Within rev-vdW-DF2, the reaction SiCH3* + H* → CH4* + Si* on Si-terminated TaSi2(10-12) is found to have a transition-state C–Si bond length for the bond being broken of 2.18 angstrom, a forming C-H bond distance at the TS of 1.37 angstrom, an absolute value of the transition-state imaginary frequency, frozen slab of 1230 cm^-1, a net adsorbate charge at the transition state from Bader analysis of -0.07 e and a ZPE difference between transition state and initial state of -0.06 eV.
Al_Ga in cubic gallium antimonide (neutral, 1e20 defects/cm³, 300 K, relaxation-time approximation) was studied in HSE06 (partly with r2SCAN force constants) + T-matrix and Boltzmann transport (remark: the same calculation in r2SCAN missed its lab check), where its vibrational frequency below which modes carry 50% of the phonon heat flux equals 1.2 THz and its phonon mean free path Λ corresponding to a normalized cumulative thermal conductivity of 50% equals 640 nm.
The ligand transfer F* + Hhfac → hfac* + HF, which hands hfac to a top Al atom (originally bonded to 2 O and 2 F) on fluorine-passivated α-Al₂O₃(0001) with 10.2 fluorine atoms per nm² (1.37 nm² cell) was studied in HSE06-D3(BJ)//r2SCAN+rVV10 (remark: not checked against measurements; the starting site has a lower form), where its E_ads before reaction (negative = bound) equals -1.14 eV, its reaction energy ΔE = E(separated products) − E(separated reactants) equals -0.63 eV, its energy of the adsorbed products relative to the separated reactants, before desorption equals -0.66 eV and its desorption energy of the volatile product equals 0.04 eV.
Within r²SCAN, an O dangling bond (backed by one Si) with added H near the interface of SiO2 on Si(001) (model 4) (3.1 Å into the amorphous SiO2 from interface 2) (remark: one site in one model; a lower structure may be missing; the same calculation in HSE06 missed its lab check) is found to have a binding energy relative to an isolated H atom with the Fermi level at the Si valence band maximum (positive = bound) of 4.30 eV, an energy gained on binding a free hydrogen atom when the Fermi level lies at silicon mid-gap of 3.92 eV and a BE relative to gas-phase atomic H (E_C − E_F = 0 in Si, positive = favorable binding) of 3.55 eV.
the elementary step CFO* + * → CF* + O* on Rh(211) was studied in optB88-vdW//rev-vdW-DF2 (remark: not checked against measurements), where its reaction energy with each species adsorbed separately equals -0.04 eV.
Within LAK on r2SCAN geometries, an In atom (neighbours O at 2.09, 2.14, 2.15, 2.18 and 2.31 Å; nearest metal Ga at 3.06 Å; 2.05 Å from the defect) at an O vacancy (charge +1; the missing O was bonded to 2 In and 1 Zn; nearest metals In at 2.0 Å, In at 2.1 Å, Zn at 2.1 Å, Ga at 2.9 Å and Zn at 3.4 Å) in amorphous phase of InGaZnO₄ (3 K/ps quench) (remark: a learned potential made the glass; this form is never the stable one in HSE06) is found to have a s-projected atomic spin population (PAW sphere) of 0.030 electrons, a spin-up minus spin-down p occupancy of the atom's PAW sphere of 0.023 electrons and a d-projected spin population within the atomic PAW sphere of 0.008 electrons.
Within PBEsol + Boltzmann transport with a constant relaxation time, strontium rhodium germanide (SrRh₂Ge₂) [I4/mmm] (r2SCAN structure) (remark: the same calculation in r2SCAN missed its lab check on Hall coefficients for a constant mean free path; the mean Hall coefficient's sign depends on the scattering that is assumed) is found to have an ordinary low-field Hall coefficient R_H for B ∥ a at 295 K (negative for electrons) of 4.72 ×10⁻¹⁰ m³/C, an ordinary Hall resistivity per unit field ρ_H/B at 295 K for weak B along c (negative for electron-like conduction) of -4.45 ×10⁻¹⁰ m³/C and an ordinary Hall effect (OHE) coefficient averaged over orientations at 295 K (weak field, negative for electrons) of 1.66 ×10⁻¹⁰ m³/C.
Within r²SCAN, an O atom (bonded to 2 In, 1 Ga and 1 Zn at 1.91 to 2.18 Å) in amorphous InGaZnO_x (In/Ga/Zn molar ratio 3/2/1) (defect-free, quenched sample 2) (remark: such values missed their lab check; a learned potential made the glass) is found to have a ¹⁷O NMR quadrupolar coupling parameter C_Q of -2.23 MHz and an asymmetry parameter η of the electric field gradient tensor of 0.50.